Sn$_5$C in I-4m2 was studied in OFR2, where its DOS near E$_F$ (about ±0.2 eV) equals 0.327 states/eV per atom.
Y2LuInO in P4/mmm was studied in HSEsol, where its DOS near E$_F$ (about ±0.2 eV) equals 0.556 states/eV per atom.
HfSn2 in Cmcm was studied in r²SCAN, where its DOS near E$_F$ (about ±0.2 eV) equals 0.324 states/eV per atom.
SrNiSi2 in R-3m was studied in HSE06, where its DOS near E$_F$ (about ±0.2 eV) equals 0.249 states/eV per atom, its average band velocity magnitude at E$_F$ equals 7.565 10⁵ m/s, its G$_{Hill}$ equals 50.42 GPa, its Young's modulus (Voigt–Reuss–Hill average) equals 126.3 GPa, its elastic tensor component C$_{11}$ equals 192.6 GPa and its elastic tensor component C$_{12}$ equals 73.39 GPa.
Within PBEsol, WNi$_2$ in Immm is found to have a DOS near E$_F$ (about ±0.2 eV) of 0.606 states/eV per atom, an average band velocity magnitude at E$_F$ of 4.129 10⁵ m/s, a G$_{Hill}$ of 115.3 GPa, a Young's modulus (Voigt–Reuss–Hill average) of 304.2 GPa, a direction-averaged Drude plasma frequency of 5.219 eV and a (ρλ)_avg over directions of 8.994 10⁻¹⁶ Ω m².
Within r²SCAN, Nb$_4$CP$_2$N in P-3m1 is found to have a DOS near E$_F$ (about ±0.2 eV) of 0.430 states/eV per atom.
Within PBEsol, BaMoAsO$_6$ in P312 is found to have a DOS near E$_F$ (about ±0.2 eV) of 0.239 states/eV per atom and a highest spin magnetic moment among all atomic sites of 0.000 μ_B.
Ti$_2$ZrNi in P4/mmm was studied in HSE06, where its DOS near E$_F$ (about ±0.2 eV) equals 0.679 states/eV per atom, its average band velocity magnitude at E$_F$ equals 3.288 10⁵ m/s, its G$_{Hill}$ equals 57.95 GPa, its Young's modulus (Voigt–Reuss–Hill average) equals 151.1 GPa, its elastic tensor component C$_{11}$ equals 226.3 GPa and its elastic tensor component C$_{12}$ equals 79.08 GPa.
Within r²SCAN, AuRhTe$_2$ in R-3m is found to have a DOS near E$_F$ (about ±0.2 eV) of 0.140 states/eV per atom, a G$_{Hill}$ of 20.56 GPa, a Young's modulus (Voigt–Reuss–Hill average) of 56.65 GPa, an elastic tensor component C$_{11}$ of 98.08 GPa, an elastic tensor component C$_{12}$ of 45.10 GPa and an elastic tensor component C$_{13}$ of 59.02 GPa.
AlGa3N2Sb2 in P3m1 was studied in PBEsol+SOC, where its DOS near E$_F$ (about ±0.2 eV) equals 0.217 states/eV per atom.
NbW3 in Immm was studied in mBEEF, where its DOS near E$_F$ (about ±0.2 eV) equals 0.377 states/eV per atom and its average band velocity magnitude at E$_F$ equals 8.167 10⁵ m/s.
MgPt$_2$Al in P4/mmm was studied in r²SCAN, where its DOS near E$_F$ (about ±0.2 eV) equals 0.263 states/eV per atom, its average band velocity magnitude at E$_F$ equals 7.574 10⁵ m/s, its direction-averaged Drude plasma frequency equals 6.504 eV, its intraband plasma frequency ω$_p$ (E ∥ ab) equals 6.093 eV, its c-axis unscreened plasma energy equals 7.257 eV and its (ρλ)_avg over directions equals 13.38 10⁻¹⁶ Ω m².
Within r²SCAN, Y$_2$SiSe in R-3m (cell parameters taken from Sc$_2$SiSe) is found to have a DOS near E$_F$ (about ±0.2 eV) of 0.229 states/eV per atom, an average band velocity magnitude at E$_F$ of 5.250 10⁵ m/s, a direction-averaged Drude plasma frequency of 2.899 eV, an intraband plasma frequency ω$_p$ (E ∥ ab) of 3.164 eV, a c-axis unscreened plasma energy of 2.280 eV and a (ρλ)_avg over directions of 33.68 10⁻¹⁶ Ω m².
Within TM, Zr4C3N in Cmmm is found to have a DOS near E$_F$ (about ±0.2 eV) of 0.193 states/eV per atom.
Within OFR2, zirconium digermanide in Fddd is found to have a DOS near E$_F$ (about ±0.2 eV) of 0.324 states/eV per atom.
SrNiGaGe$_2$ in I4mm was studied in PBEsol, where its DOS near E$_F$ (about ±0.2 eV) equals 0.318 states/eV per atom, its G$_{Hill}$ equals 43.91 GPa, its Young's modulus (Voigt–Reuss–Hill average) equals 111.5 GPa, its elastic tensor component C$_{11}$ equals 142.7 GPa, its elastic tensor component C$_{12}$ equals 40.43 GPa and its elastic tensor component C$_{13}$ equals 54.37 GPa.